Ga$_4$GeS$_4$ (space group Pa$\bar{3}$) was studied in HSEsol, where its formation enthalpy equals -0.7 eV per atom.
Within r2SCAN+rVV10, In$_4$Ba$_5$Sb$_6$ (space group Pmmn) is found to have a formation enthalpy of -1.0 eV per atom.
Bi2TeSe2 (space group R3m) was studied in r2SCAN, where its formation enthalpy equals -0.4 eV per atom. Experiment gives Bi2TeSe2 (R-3m) a formation enthalpy of -128 kJ/mol.
In$_2$MgCu$_2$S$_5$ (space group Cm) was studied in r2SCAN, where its formation enthalpy equals -0.8 eV per atom.
YCoC (space group Pmmm) was studied in r2SCAN, where its formation enthalpy equals -0.3 eV per atom.
Zr$_9$S (space group Fddd) was studied in r2SCAN, where its formation enthalpy equals -0.3 eV per atom.
Ta3Ga2 (space group P4/mbm) was studied in r2SCAN+rVV10, where its formation enthalpy equals -0.4 eV per atom.
Within r2SCAN, Ir$_7$OsY$_2$Ca$_2$ (space group R3m) is found to have a formation enthalpy of -0.6 eV per atom.
Within r2SCAN, ZnBe$_2$Pt$_2$ (space group Immm) (no spin) is found to have a formation enthalpy of -0.6 eV per atom.
Within r2SCAN, Al$_{15}$HoCa$_4$ (space group R$\bar{3}$m) is found to have a formation enthalpy of -0.2 eV per atom.
Within r2SCAN, Sn$_3$In$_4$ (space group R$\bar{3}$m) is found to have a formation enthalpy of 0.1 eV per atom.
NiCs$_6$As$_2$ (space group Cmcm) was studied in r2SCAN, where its formation enthalpy equals -0.3 eV per atom.